DFT results

We ran transition-state theory on ωB97M-V//r2SCAN+rVV10 on the reaction O-AlMe(OiPr)* + O → O-Al(OiPr)(CH2)* + OH (hydrogen abstraction by a radical; following O-H* + AlMe2(OiPr) → O-AlMe(OiPr)* + CH4; the grafted Al is bonded to one O and one OH of the surface) on α-cristobalite SiO2(101) with 4.9 single silanols per nm² (1.63 nm² cell) (remark: not checked against measurements; a lower path may exist) and found that its log10 of the rate of crossing the barrier in s⁻¹ (from the gas at 1 Torr, per free site, 100 °C) is 2.5, its log10 of the rate of crossing the barrier in s⁻¹ (from the gas at 1 Torr, per free site, 200 °C) is 2.9, its log10 of the rate of crossing the barrier in s⁻¹ (from the gas at 1 Torr, per free site, 300 °C) is 3.2 and its log10 of the rate of crossing the barrier in s⁻¹ (from the gas at 1 Torr, per free site, 400 °C) is 3.4. When the etch step (*Si)GeH2Cl + HCl(g) → *SiH + GeH2Cl2(g) (HCl breaking the last Ge-Si back bond) on slab of Si(111) whose top-layer atoms are each capped with one H (1.15 nm² cell) is calculated with transition-state theory on HSE06-D3(BJ)//r2SCAN+rVV10 with a ωB97M-V cluster correction (remark: r2SCAN+rVV10 missed its lab check on barriers), the log10 of the rate of crossing the barrier in s⁻¹ (from the gas at 1 Torr, per free site, 25 °C) is -27.4, the log10 of the rate of crossing the barrier in s⁻¹ (from the gas at 1 Torr, per free site, 250 °C) is -14.5, the log10 of the rate of crossing the barrier in s⁻¹ (from the gas at 1 Torr, per free site, 600 °C) is -7.6, the log10 of the rate constant of crossing the barrier in s⁻¹ (from the adsorbed state, 25 °C) is -21.7 and the log10 of the rate constant of crossing the barrier in s⁻¹ (from the adsorbed state, 250 °C) is -7.4. We ran transition-state theory on HSE06-D3(BJ)//r2SCAN+rVV10 with a CCSD(T) cluster correction on the etch step (*Si)Si(OH)3 + H2O(g) → *SiH + Si(OH)4(g) (H2O breaking the last Si-Si back bond; once the site has reacted with 2 H2O) on H-terminated Si0.5Ge0.5(100)-(2×1) with one H per dimer atom (at the Si that starts bonded to O at 1.63, O at 1.64, O at 1.65 and Si at 2.36 Å, whose 2.36 Å bond breaks, 1.22 nm² cell) (remark: r2SCAN+rVV10 missed its lab check on barriers; one random arrangement of the alloy) and found that its log10 of the rate of crossing the barrier in s⁻¹ (from the gas at 1 Torr, per free site, 25 °C) is -19.1, its log10 of the rate of crossing the barrier in s⁻¹ (from the gas at 1 Torr, per free site, 250 °C) is -10.3, its log10 of the rate of crossing the barrier in s⁻¹ (from the gas at 1 Torr, per free site, 600 °C) is -5.5, its log10 of the rate constant of crossing the barrier in s⁻¹ (from the adsorbed state, 25 °C) is -14.8, its log10 of the rate constant of crossing the barrier in s⁻¹ (from the adsorbed state, 250 °C) is -3.5 and its log10 of the rate constant of crossing the barrier in s⁻¹ (from the adsorbed state, 600 °C) is 2.4. We ran transition-state theory on rev-vdW-DF2//r2SCAN+rVV10 on the etch step (*Ge)(*GeH)2GeH + H2O(g) → (*Ge)(*GeH)2Ge(OH) + H2(g) (H2O replacing H) on slab of Ge(110) whose top-layer atoms are each capped with one H (1.36 nm² cell) (remark: r2SCAN+rVV10 missed its lab check on barriers) and found that its log10 of the rate of crossing the barrier in s⁻¹ (from the gas at 1 Torr, per free site, 25 °C) is -21.6, its log10 of the rate of crossing the barrier in s⁻¹ (from the gas at 1 Torr, per free site, 250 °C) is -11.3, its log10 of the rate of crossing the barrier in s⁻¹ (from the gas at 1 Torr, per free site, 600 °C) is -5.6 and its log10 of the rate constant of crossing the barrier in s⁻¹ (from the adsorbed state, 25 °C) is -15.1. We ran transition-state theory on ωB97M-V//r2SCAN+rVV10 with a CCSD(T) cluster correction on the reaction SiCl2(g) + CH3* → CH2(SiHCl2)* (insertion in a surface bond) at a surface Si atom at a step's edge on otherwise H-terminated 4H-SiC(000-1) with bilayer steps (a neighbouring Si bears H, 2.62 nm² cell) (remark: not checked against measurements) and found that its log10 of the rate of crossing the barrier in s⁻¹ (from the gas at 1 Torr, per free site, 1100 °C) is -4.3, its log10 of the rate of crossing the barrier in s⁻¹ (from the gas at 1 Torr, per free site, 1350 °C) is -3.3, its log10 of the rate of crossing the barrier in s⁻¹ (from the gas at 1 Torr, per free site, 1600 °C) is -2.5, its log10 of the rate constant of crossing the barrier in s⁻¹ (from the adsorbed state, 1100 °C) is 4.8, its log10 of the rate constant of crossing the barrier in s⁻¹ (from the adsorbed state, 1350 °C) is 6.0 and its log10 of the rate constant of crossing the barrier in s⁻¹ (from the adsorbed state, 1600 °C) is 6.9.